formula & symmetry & case & theory & remark & result \\
\hline
bare GaAs (110) substrate & - & Cl atom (bonded to Ti; one of 2 alike) of intact adsorbed TiCl4, adsorption density 0.74 nm⁻² & r2SCAN on r2SCAN+rVV10 geometries & - & Bader charge of Cl (ground state) -0.53 e; Bader charge of Cl (with the core hole, counting its charge) 0.07 e; adsorbate's gain of Bader electrons with the core hole (which overstates the charge transfer) 0.38 \\
reaction Rh(acac)(cod)* → Rh(cod)* + acac* on Rh(111) precovered with 23.5 B per nm² & - & 1.57 nm² cell, acac: acetylacetonate, cod: 1,5-cyclooctadiene & optB88-vdW//rev-vdW-DF2 & the same calculation in rev-vdW-DF2 missed its lab check on clean surfaces' barriers; the layer has a lower arrangement that the search missed; the barrier may be far too high, as the path may not begin at the reactant's lowest pose; the saddle has no imaginary mode on a rigid slab; the surface itself rearranges; the search may have missed a lower arrangement of the layer; DFT didn't follow the whole path; the saddle is mainly another motion than the bond's breaking; it binds differently on the clean surface; the clean surface's value is doubtful & energy of the transition state less that on the clean surface, both relative to the gas 0.12 eV \\
N on Si's site near the interface of SiO2 on Si(001) & - & 1.5 Å into the Si from interface 2, at a site bonded to 2 O + 2 Si & HISS & one site in one model; a nearby site is lower; a lower state of another sort isn't counted; includes a wider rearrangement of the stack; its rebonding leaves an atom further out short of a bond; the same calculation in HSE06 missed its lab check & transition level above valence band of Si (0/-1) 0.72 eV \\
shorted FeCAP made of (001)-oriented Pca21 Hf$_{0.5}$Zr$_{0.5}$O$_{2}$ and V(110) electrodes & - & sharp-interface monodomain model, 8 cation planes, ordered alloy supercell, V (bcc, Im-3m) strained to the film's in-plane cell, cubic fluorite reference for P & RPBE on r2SCAN+rVV10 geometries & the same calculation in r2SCAN+rVV10 missed its lab check; includes any change in the interface's bonding & change in the electron barrier on polarization switching (pointing away from the electrode minus toward it) 0.38 eV \\
baddeleyite (zirconia) & - & (Ga$_{\mathrm{Zr}}$ + Sc$_{\mathrm{Zr}}$) complex, charge -1, spin 1/2, about C1 symmetry, nucleus: Sc with 7 O at 2.06 to 2.29 Å, part of the defect, 2.29 Å from the atom with the most spin & PBEsol on HSE06 geometries & not checked against measurements; this charge is never the stable one; the sign means little, as η is near 1 & quadrupole coupling eQVzz/h of ⁴⁵Sc -10.2 MHz \\
reaction Ni(dmap)2* → Ni(dmap)* + dmap* on Al/Ni-terminated NiAl(110) precovered with 12.2 Al per nm² & - & 1.64 nm² cell, dmap: 1-dimethylamino-2-propoxide & rev-vdW-DF2 & this method missed its lab check on clean surfaces' barriers; the saddle is mainly another motion than the bond's breaking; DFT didn't follow the whole path; further bonds break past the saddle & activation barrier from the adsorbed reactant 0.12 eV; energy of the transition state relative to the gas-phase reactant -2.19 eV \\
amorphous In-Zn oxide (In:Zn = 5:1) & - & O atom (neighbours In at 2.08 Å (which has 5 O), In at 2.12 Å (5 O), In at 2.15 Å (6 O); 3.88 Å from the defect) at an O vacancy (charge 0; the missing O was bonded to 3 In; nearest metals In at 1.6 Å, In at 1.7 Å, In at 2.0 Å and In at 3.8 Å), 1 eV broadening, energy scale calibrated to ZnO's measured peak & r2SCAN with a full core hole & not checked against measurements; a learned potential made the glass & peak cross-section of the O K-edge absorption (1st of 4 peaks) 0.60 Mb; peak cross-section of the O K-edge absorption (2nd of 4 peaks) 0.83 Mb; peak cross-section of the O K-edge absorption (3rd of 4 peaks) 0.76 Mb; peak cross-section of the O K-edge absorption (4th of 4 peaks) 0.46 Mb \\
β-Ga2O3 & C2/m & Br on O's site, charge +2, spin 1/2, on the O site with 3 Ga at a mean 1.91 Å, about C1 symmetry, nucleus: Br with 3 Ga at 2.48 to 2.64 Å and 2 O at 2.51 to 2.81 Å, part of the defect, 2.51 Å from the atom with the most spin & PBEsol on HSE06 geometries & this charge is never the stable one & quadrupole coupling eQVzz/h of ⁷⁹Br 191 MHz; net spin on the atom (in its Voronoi cell) 0.254 electrons \\
gaseous AlOF & - & name: fluorooxoaluminium & binary-encounter-Bethe (BEB) theory on G0W0 levels//ωB97X-D3(BJ) & this method missed its lab check & peak total electron-impact ionization cross section 5.85 Å² \\
the reaction MoOCl* → MoO* + Cl* on Si-terminated Mo3Si(110) precovered with 14.8 Si per nm² & - & 1.35 nm² cell & RPBE//rev-vdW-DF2 & this method puts whole depositions too far uphill; an adsorbed state may be short-lived; the surface itself rearranges; the layer rearranges into a higher form than its reference, and a lower one may exist; the layer has a lower arrangement that the search missed & reaction energy (each species adsorbed separately) 0.09 eV \\
monoclinic HfO2 & P21/c & Lu on Hf's site next to Ta on Hf's site, charge +1, spin 1/2, about C1 symmetry, nucleus: O with 3 Hf at 2.06 to 2.16 Å, 2.65 Å from the atom with the most spin & r2SCAN on HSE06 geometries & the sign means little, as η is near 1 & quadrupole coupling eQVzz/h of ¹⁷O -1.29 MHz \\
rock-salt CaO with 2 Be for Ca in 16 formula units & - & one quasi-random cell, stress-free, space group P-1, pseudocubic axes a ≤ b ≤ c & PBEsol & not checked against measurements & lattice constant a 4.731 Å; lattice constant b 4.738 Å; lattice constant c 4.751 Å; volume per formula unit 26.60 Å³; largest deviation of a cell angle from 90° 1.9 degrees \\